Calculated properties

- UCoGe (Pnma): BEEF-vdW (remark: doubtful: it includes the strain energy of another functional's geometry) formation energy -0.4 eV/atom
- TaTi₂Mo₅ (#131): EAM (force field) shear modulus (Hill average) 94.71 GPa, Young's modulus (Hill average) 246.8 GPa, elastic constant C11 322.0 GPa, elastic constant C12 152.2 GPa, elastic constant C13 154.2 GPa, elastic constant C33 314.7 GPa
- Ta₂NbWS₈ (#25), neutral W antisite on the Ta site (W_Ta) (site 1 of 2), calculated in a cell of 24 atoms: LDA density of states within about 0.4 eV of the Fermi level 0.527 states/eV per atom
- AgCo₄MnTe₈ (#216): PBEsol volume 22 Å³/atom
- RuCo₂NiAl₄ (#5): r2SCAN density of states within about 0.4 eV of the Fermi level 0.282 states/eV per atom
- KAg₃ZrSe₄ (#215): PBEsol formation energy -0.7 eV/atom
- CdZn₃S₃Se (#25), As atom occupying a Se lattice site (As_Se), 1/4 substitution: r2SCAN+D3(BJ) (remark: doubtful) net spin moment of the cell 0.260 μB, largest spin moment on one atom 0.061 μB
- KBa2O6I (R-3), Cs substituting for K, 1 in 4: GW (G0W0@r2SCAN) computed widest gap near the Fermi level 5.309 eV, computed gap between filled and empty levels 5.309 eV
- CrRu₂ (#62): PBEsol formation energy 0.1 eV/atom
- (0001)-oriented Au₂Ga₂Sb surface (#194), 19.2 Å thick film: HSE06 work function 4.1 eV
- TaCo₂ (#227), Cr atom occupying a Co lattice site (Cr_Co), 1/16 substitution: PBEsol density of states within about 0.4 eV of the Fermi level 1.367 states/eV per atom, spin polarisation near the Fermi level -2.24 %
- (010)-oriented ScZr₅N₆ surface (#12), 9.6 Å thick film: LDA work function 3.1 eV
- K2NiF4-type Ca2SiO4 (I4/mmm): HSE06 lattice constant a 3.567 Å, lattice constant c 11.62 Å [lab value: a = 3.564, c = 11.66 Å (K2NiF4 type, synthesized at 22-26 GPa, powder X-ray diffraction)]
- ZrSn₄S₁₀ (#12), free-standing 2D crystal, 2 monolayers: rVV10 hole mass (harmonic mean over directions) 0.411 m_e
- CrMnSb₂O₈ (#65): PBEsol+DMFT (remark: not the ground state) largest lasting moment of a d shell in the paramagnet 3.882 μB, largest instantaneous moment of a d shell 3.954 μB
- (101)-oriented Fe₂Pt₅Ni₃ surface (#123), 10.6 Å thick film: PBEsol density of states within about 0.2 eV of the Fermi level 1.227 states/eV per atom, spin polarisation near the Fermi level -45.21 %, largest spin moment on one atom 3.051 μB
- CuGaGe (F-43m), (110) surface, 8.2 Å film: r2SCAN+SOC (remark: doubtful: it includes the strain energy of another functional's geometry) surface energy 0.8 J/m2
- (100)-oriented Nb₄Pt surface (#12), 13.2 Å thick film: r2SCAN work function 3.6 eV
- SnWMoS₆ (#8): SOGGA (remark: doubtful) electron effective mass 1.00 m_e
- Bi₄Ta₂O₁₁ (#2), Hf atom occupying a Ta lattice site (Hf_Ta) (site 1 of 2), 1/4 substitution: HSE06 computed widest gap near the Fermi level 2.674 eV, computed gap between filled and empty levels 0.887 eV, net spin moment of the cell 1 μB, largest spin moment on one atom 0.189 μB
- Sc2ZrZn (P4/mmm), (110) surface, 9.0 Å film: HISS density of states within about 0.2 eV of the Fermi level 0.447 states/eV per atom
- Zr2InAl (I-4m2): r2SCAN density of states within about 0.2 eV of the Fermi level 0.496 states/eV per atom, mean Fermi velocity 3.243 10⁵ m/s
- La3AuGa3Ge2 (P31m), Hg substituting for Au, 1 in 6: HISS density of states within about 0.4 eV of the Fermi level 0.354 states/eV per atom
- (100)-oriented InAl₄N₅ surface (#82), 7.1 Å thick film: PBEsol surface energy 3.4 J/m2
- (101̄0)-oriented Sc₂ZrN₃ surface (#164), 8.3 Å thick film: PET-OMat-S (machine-learned potential) surface energy 2.5 J/m2
- ZrRu₂Si₂ (#139), neutral vacant Ru site (Va_Ru), 25-atom simulation cell, with respect to the elemental phases: r2SCAN formation energy 2.2 eV
- (100)-oriented HfVO₄ surface (#12), 6.0 Å thick film: HSE06 largest spin moment on one atom 0.799 μB
- HfTiSb (#129), Sn atom occupying a Sb lattice site (Sn_Sb), 1/8 substitution: HSE06 (remark: doubtful: it includes the strain energy of another functional's geometry) substitution energy 0.5 eV
- paramontroseite VO₂, Cl atom occupying an O lattice site (Cl_O) (site 1 of 2), 1/16 substitution: HSE06 density of states within about 0.4 eV of the Fermi level 0.023 states/eV per atom, spin polarisation near the Fermi level 99.86 %, net spin moment of the cell 9 μB, largest spin moment on one atom 1.515 μB
- Cs2AuSb (Cmcm), neutral Sb-on-Au antisite, 32-atom cell: r2SCAN mean outward shift of the defect site's first shell of neighbours -0.078 Å, largest shift of a host atom 0.482 Å
- KFeSSe (P2): SCAN+rVV10 largest spin moment on one atom 3.366 μB
- (110)-oriented Hf₄NiGe₄ surface (#12), 10.4 Å thick film: HSE06 computed band gap 0.0 eV